Simulation summary

Within PBEsol, a (100) slab of yttrium vanadium germanide YVGe [P4/nmm, No. 129] (7.7 Å thick) is found to have a magnetic moment per atom of 0.00 Bohr magnetons per atom.
Within HSE06, NpI3 [P63/m] (remark: not the ground state) is found to have a magnetic moment per atom of 1.00 Bohr magnetons per atom.
Within HSEsol, a (100) slab of gallium manganese tungsten oxide Ga2MnWO8 [Cmmm, No. 65] (9.5 Å thick) is found to have a magnetic moment per atom of 0.25 Bohr magnetons per atom.
Within PBEsol, a (110) slab of Fe3Pd5 intermetallic [P4/mmm, No. 123] (9.6 Å thick) is found to have a magnetic moment per atom of 1.39 Bohr magnetons per atom.
CoPt4Ni [P4/mmm] was studied in r2SCAN, where its magnetic moment per atom equals 0.76 Bohr magnetons per atom.
Within HSE06, a (110) slab of GdCu2In intermetallic [Fm-3m, No. 225] (4.6 Å thick) is found to have a magnetic moment per atom of 1.89 Bohr magnetons per atom.
A (001) slab of CrIr4 intermetallic [I4/m, No. 87] (9.4 Å thick) was studied in r2SCAN, where its magnetic moment per atom equals 0.43 Bohr magnetons per atom.
The (100) surface of Co3NiSiGe [Pmn21] (7.4 Å film) was studied in SOGGA, where its magnetic moment per atom equals 0.39 Bohr magnetons per atom.
the (001) MnGeO3 surface [C2/c, No. 15] (10.3 Å thick) was studied in LDA (remark: not the ground state), where its magnetic moment per atom equals 1.00 Bohr magnetons per atom.
A (11-20) slab of NiCu5 intermetallic [P-3m1, No. 164] (3.8 Å thick) was studied in r2SCAN, where its magnetic moment per atom equals 0.11 Bohr magnetons per atom.
Within r2SCAN, the (110) C1b MnRhSb surface (4.2 Å thick) is found to have a magnetic moment per atom of 1.42 Bohr magnetons per atom.
Within PBEsol, CoPt2Cu4 intermetallic [Immm, No. 71] is found to have a magnetic moment per atom of 0.29 Bohr magnetons per atom.
Within LDA, a (100) slab of Ir3Co intermetallic [I4/mmm, No. 139] (7.5 Å thick) is found to have a magnetic moment per atom of 0.44 Bohr magnetons per atom.
A (101) slab of calcium cobalt antimonide CaCoSb2 [P4/nmm, No. 129] (7.8 Å thick) was studied in HISS, where its magnetic moment per atom equals 0.56 Bohr magnetons per atom.
A (100) slab of MnCoZn2 intermetallic [I4/mmm, No. 139] (7.3 Å thick) was studied in r2SCAN, where its magnetic moment per atom equals 1.33 Bohr magnetons per atom.
A (10-10) slab of manganese zinc carbide Mn2ZnC [P63/mmc, No. 194] (9.7 Å thick) was studied in HSE06, where its magnetic moment per atom equals 1.57 Bohr magnetons per atom.
Within PBEsol, a (100) slab of Ir2CoZn intermetallic [I-4m2, No. 119] (9.2 Å thick) (remark: doubtful) is found to have a magnetic moment per atom of 0.22 Bohr magnetons per atom.
Mn2CoAl intermetallic [P4mm, No. 99] was studied in HSE06, where its magnetic moment per atom equals 2.22 Bohr magnetons per atom. Measurements on Mn2CoAl (inverse Heusler, F-43m) find a saturation moment per atom of 0.5 μB.
Within r²SCAN+rVV10, a two-dimensional crystal of titanium manganese selenide TiMnSe4 [C2/m, No. 12] (2L) is found to have a magnetic moment per atom of 0.51 Bohr magnetons per atom.
Na2MoWIn4F12 [I4/mmm] was studied in r2SCAN (remark: doubtful: two programs disagree under PBEsol), where its magnetic moment per atom equals 0.10 Bohr magnetons per atom.
Within r2SCAN, a (101) slab of Ta5Fe intermetallic [P4/mmm, No. 123] (6.0 Å thick) is found to have a magnetic moment per atom of 0.26 Bohr magnetons per atom.
Sr2Ru3O8 [C2/m] was studied in r2SCAN, where its magnetic moment per atom equals 0.46 Bohr magnetons per atom.
Within r2SCAN, a (110) slab of Co4Ni3 intermetallic [Immm, No. 71] (8.0 Å thick) is found to have a magnetic moment per atom of 1.38 Bohr magnetons per atom.
Within HSE06, a film, in (110) orientation, of MgMnAu2 intermetallic (approximately 9 Å thick, with Al on the outermost Mg sites) is found to have a magnetic moment per atom of 1.15 Bohr magnetons per atom.